According to r2SCAN+rVV10//rev-vdW-DF2, NH2 adsorbed on Ru(0001) precovered with 2.5 acac per nm² (1.59 nm² cell, acac: acetylacetonate) (remark: the same calculation in rev-vdW-DF2 missed its lab check on clean surfaces; the clean surface's cell may differ in width) has a ΔΔE_ads vs. clean surface (positive = weaker binding) of -0.07 eV.
At the r2SCAN+rVV10//rev-vdW-DF2 level, adsorbed Mo(C₆H₆)(CO)₃ on Mo(110) with preadsorbed O at 11.4 atoms/nm² (periodic surface cell of 1.75 square nanometres) (remark: the same calculation in rev-vdW-DF2 missed its lab check on clean surfaces; the layer rearranges into a higher form than its reference, and a lower one may exist; it may split as it lands; the layer has a lower arrangement that the search missed) shows a ΔΔE_ads vs. clean surface (positive = weaker binding) of 3.39 eV.